DFT results

crystal	symmetry	case	functional	remark	result
Na3H2At	#139	biaxially strained by +2% in the (001) plane, cell otherwise fixed	r2SCAN	-	average nearest-neighbour interatomic distance 2.520 Å; shortest At–neighbor distance in the first coordination shell 3.306 Å; longest At–X distance (X = first-shell neighbor) 3.306 Å
AgAuSn8	#21	-	HSE06	-	N(E) within ~0.4 eV of EF 0.388 states/eV per atom; highest Γ-point phonon frequency of the simulation cell 144.1 cm^-1
BaCuGa	#187	-	HISS	without LO-TO splitting	maximum zone-center phonon frequency (no LO-TO splitting) 142 cm^-1
CdZnS2	#8	-	PBEsol	-	direction-averaged optical dielectric constant 6.286; n_avg (long-wavelength limit, mean over directions) 2.507
Ca3BAsO3	#194	-	r2SCAN	-	low-frequency dielectric constant 12.9
LaCuSi	#194	-	PET-OMat-S (machine-learned potential)	-	lowest ω_opt(Γ) (< 0 if imaginary) 81.50 cm^-1
Cd3HgSSe3	#6	-	Stillinger-Weber (force field)	-	bulk modulus 56 GPa
Cs2NiPdCoS4	#12	-	HSE06	-	mean bond length at the Pd site for 4-fold coordination 2.351 Å; mean bond length at the Ni site for 4-fold coordination 2.219 Å
VMnF6	#148	-	PET-OMat-S (machine-learned potential)	not the ground state	lowest ω_opt(Γ) (< 0 if imaginary) 60.75 cm^-1
La6LuScO2	#225	ε_biax = -0.5% in the (001) plane	WC	-	calculated energy band gap 0.00 eV
Li2AcBSe3S	#8	-	r2SCAN	-	a-axis lattice constant 7.738 Å; lattice parameter b 9.452 Å; unit cell dimension c 5.987 Å; crystal density 5.110 g/cm^3; average nearest-neighbour interatomic distance 2.274 Å; angle β between the conventional lattice vectors a and c 129.4 degrees
Si4C3Ge	#215	ε_biax = -1.5% in the (001) plane	MACE-MPA-0 (machine-learned potential)	-	average volume per atom 12.6 A^3/atom
ZrNi5	Cmmm	-	vdW-DF3-opt2	-	average volume per atom 12.1 A^3/atom
Cu2Ga2STe3	C2	+5.4% shear strain between [100] and [010]	HSE06	-	average nearest-neighbour interatomic distance 2.429 Å; shortest Cu–neighbor distance in the first coordination shell 2.317 Å; longest Cu–X distance (X = first-shell neighbor) 2.667 Å
Cu2GeS2Te	#44	uniaxial strain ε = +2% along [010]	PBEsol+D3(BJ)	doubtful: the gap is so narrow that the bands may be crossed or inverted	calculated energy band gap 0.13 eV
Li2HgCl3I	#1	-	r2SCAN	-	E_f -1.39 eV atom⁻¹